crystal  system  functional  remark  result
cleavage of SiH2I2* into SiHI2* + H* on a CoSi2(111) slab terminated by Si and pre-covered by 3.4 acac per nm²  1.49 nm² cell, acac: acetylacetonate  r2SCAN+rVV10//rev-vdW-DF2  the same calculation in rev-vdW-DF2 missed its lab check on clean surfaces' barriers; the surface itself rearranges; the layer rearranges into a lower form than its reference; the layer has a lower arrangement that the search missed; counts from the reactant's rearranged layer; the top may be too high, as its layer is in a higher form than the reactant's  activation barrier from the adsorbed reactant 2.23 eV
the reaction SiH3N(CH3)2* → SiH2N(CH3)2* + H* on Ni/Si-terminated NiSi(111) precovered with 7.8 Ni per nm²  1.16 nm² cell  optB88-vdW//rev-vdW-DF2  the same calculation in rev-vdW-DF2 missed its lab check on clean surfaces' barriers; an adsorbed state may be short-lived; it may split as it lands  activation barrier from the adsorbed reactant 0.03 eV
surface step SiIOCH(CH3)2* → CH3CH(CH3)O* + SiI* on silicon/titanium-terminated C54-TiSi2(131), cell axes a < b < c  -  RPBE//rev-vdW-DF2  -  activation barrier from the adsorbed reactant 0.34 eV
the reaction Rh(CH2CHCHCH2)(Cp)* → Rh(CH2CHCHCH)(Cp)* + H* on Rh(111) precovered with 1.9 (Cp) per nm²  1.57 nm² cell  r2SCAN+rVV10//rev-vdW-DF2  the same calculation in rev-vdW-DF2 missed its lab check on clean surfaces' barriers; an adsorbate's ring lies on the surface, and has nearly left its metal; an adsorbed state may be short-lived; the slab's lower magnetic state isn't used  activation barrier from the adsorbed reactant 0.52 eV
dissociation of adsorbed SiH3CH3 into adsorbed SiH2CH3 and H on the Br-covered, Si-terminated Mo3Si(110) surface (7.4 Br nm⁻²)  simulation cell of 1.35 nm² in the surface plane  optB88-vdW//rev-vdW-DF2  the same calculation in rev-vdW-DF2 missed its lab check on clean surfaces' barriers; the layer rearranges into a higher form than its reference, and a lower one may exist  activation barrier from the adsorbed reactant 1.14 eV; reverse activation barrier from the separately adsorbed products 0.49 eV; energy of the transition state relative to the gas-phase reactant 0.82 eV
the reaction Zr(CH3)(Cp)* → Zr(Cp)* + CH3* on Al-terminated D023-ZrAl3(110)  -  rev-vdW-DF2  this method missed its lab check  activation barrier from the adsorbed reactant 0.49 eV
the reaction AlH3(N(CH3)3)* → AlH2(N(CH3)3)* + H* on Al/Ni-terminated NiAl(110) precovered with 3.0 (EtCp) per nm²  1.64 nm² cell  optB88-vdW//rev-vdW-DF2  the same calculation in rev-vdW-DF2 missed its lab check on clean surfaces' barriers  activation barrier from the adsorbed reactant 0.12 eV
the reaction N2H4* → NH2NH* + H* on Ir(111) precovered with 2.9 PF3 per nm²  1.03 nm² cell  RPBE//rev-vdW-DF2  -  activation barrier from the adsorbed reactant 0.84 eV; reverse activation barrier from the separately adsorbed products 0.93 eV; energy of the transition state less that on the clean surface, both relative to the gas 0.10 eV
MoO(OH)Cl2* dissociating to MoOCl2* + OH* on Mo/Si-terminated tetragonal MoSi2 (110)  -  r2SCAN+rVV10//rev-vdW-DF2  the same calculation in rev-vdW-DF2 missed its lab check  activation barrier from the adsorbed reactant 0.69 eV
CH3CH2OH* → CH2CH2OH* + H* on Mo(110) precovered with 5.3 I/nm²  simulation cell of 1.12 nm² in the surface plane  rev-vdW-DF2  this method missed its lab check on clean surfaces' barriers; the layer rearranges into a higher form than its reference, and a lower one may exist; the barrier may be too high, as the path starts above the reactants' lowest state  activation barrier from the adsorbed reactant 1.17 eV
N2O* dissociation to N2* + O* on CH2CHCH2/Ru(0001) with 2.9 CH2CHCH2 species/nm²  simulation cell of 1.02 nm² in the surface plane  rev-vdW-DF2  this method missed its lab check on clean surfaces' barriers  activation barrier from the adsorbed reactant 0.15 eV; reverse activation barrier from the separately adsorbed products 2.70 eV; energy of the transition state relative to the gas-phase reactant -1.41 eV
AlH2F(ads) → AlH2(ads) + F(ads) on RuAl(110) with mixed Al/Ru termination  -  rev-vdW-DF2  this method missed its lab check; the top lies below the separated reactants or products  activation barrier from the adsorbed reactant 1.48 eV; energy of the transition state relative to the gas-phase reactant -2.30 eV
Al(acac)(CH3)2 → Al(acac)(CH3) + CH3, all adsorbed on Cu(111)  acac: acetylacetonate  RPBE//rev-vdW-DF2  the reactant is unbound in this method, so this means little  activation barrier from the adsorbed reactant 1.17 eV
reaction Hf(N(CH3)2)3(NH3)* → Hf(N(CH3)2)3(NH2)* + H* on Hf/N-terminated HfN(100)  -  optB88-vdW//rev-vdW-DF2  the same calculation in rev-vdW-DF2 missed its lab check; the barrier may be too low, as DFT didn't follow the whole path  activation barrier from the adsorbed reactant 0.28 eV
SiCl2F2(ads) → SiClF2(ads) + Cl(ads) on Ti5Si3(0001) with mixed Si/Ti termination  -  rev-vdW-DF2  this method missed its lab check; the program warned about an electronic state; the barrier may be too low, as DFT didn't follow the whole path; it probably has a faster way to split  activation barrier from the adsorbed reactant 0.29 eV; energy of the transition state relative to the gas-phase reactant -1.88 eV
CH3CH(CH3)NC(CH2)NC(CH3)CH3* → CH3CH(CH3)NC(CH2)NC(CH2)CH3* + H* step on the (001) face of Al/Cu-terminated η2-CuAl, indexed with b < c < a  -  rev-vdW-DF2  this method missed its lab check; the barrier may be far too high, as the path may not begin at the reactant's lowest pose  activation barrier from the adsorbed reactant 0.80 eV
reaction Ni(CH2CHCH2)(Cp)* → Ni(CH2CHCH2)* + (Cp)* on Al-terminated Ni2Al3(10-11)  -  rev-vdW-DF2  this method missed its lab check; DFT didn't follow the whole path  activation barrier from the adsorbed reactant 0.53 eV; energy of the transition state relative to the gas-phase reactant -0.63 eV
the reaction Cu(hfac)(cod)* → Cu(hfac)* + cod* on Al-terminated θ-CuAl2(001) precovered with 1.6 CH3CH(CH2)CH3 per nm²  1.83 nm² cell, cod: 1,5-cyclooctadiene, hfac: hexafluoroacetylacetonate  rev-vdW-DF2  this method missed its lab check on clean surfaces' barriers; the surface itself rearranges; an adsorbed state may be short-lived; it may split as it lands; the layer has a lower arrangement that the search missed; the saddle has no imaginary mode on a rigid slab; the layer rearranges into a lower form than its reference; further bonds break past the saddle  activation barrier from the adsorbed reactant 1.12 eV
reaction Ru(CO)4* → Ru(CO)3* + CO* on Ru/Si-terminated CsCl-type RuSi(110) precovered with 4.1 CO per nm²  simulation cell of 0.97 nm² in the surface plane  RPBE//rev-vdW-DF2  it may split as it lands; the barrier may be too high, as the path starts above the reactants' lowest state; the saddle has no imaginary mode on a rigid slab  activation barrier from the adsorbed reactant 0.26 eV
the reaction H2* → 2 H* on Al-terminated γ-TiAl(110) precovered with 11.0 Cl per nm²  1.37 nm² cell  r2SCAN+rVV10//rev-vdW-DF2  the same calculation in rev-vdW-DF2 missed its lab check on clean surfaces' barriers; the surface itself rearranges; the layer rearranges into a lower form than its reference; the layer has a lower arrangement that the search missed; the barrier may be too high, as the path starts above the reactants' lowest state; counts from the reactant's rearranged layer; the top may be too high, as its layer is in a higher form than the reactant's; may include a further rebuilding of the surface; the layer is metastable; the saddle is mainly another motion than the bond's breaking; the slab's lower magnetic state isn't used  activation barrier from the adsorbed reactant 1.59 eV
CCHCH2CHC(a) → CCHCHCHC(a) + H(a) on the Pt(111) facet  -  RPBE//rev-vdW-DF2  -  activation barrier from the adsorbed reactant 1.27 eV
reaction Co(CH3CH(CH2)NC(CH3)NCH(CH3)CH3)(iPr-amd)* → Co(iPr-amd)* + CH3CH(CH2)NC(CH3)NCH(CH3)CH3* on Co(0001)  iPr-amd: N,N'-diisopropylacetamidinate  rev-vdW-DF2  this method missed its lab check; the barrier may be far too high, as the path may not begin at the reactant's lowest pose  activation barrier from the adsorbed reactant 0.60 eV
reaction SiH2Cl2* → SiHCl2* + H* on Si-terminated PtSi(011) (axes b < a < c) precovered with 4.4 PF3 per nm²  simulation cell of 1.58 nm² in the surface plane  rev-vdW-DF2  this method missed its lab check on clean surfaces' barriers; the layer has a lower arrangement that the search missed; the barrier may be too high, as the path starts above the reactants' lowest state; the layer rearranges into a higher form than its reference, and a lower one may exist; the search may have missed a lower arrangement of the layer  activation barrier from the adsorbed reactant 0.92 eV; energy of the transition state relative to the gas-phase reactant 0.67 eV; energy of the transition state less that on the clean surface, both relative to the gas 0.70 eV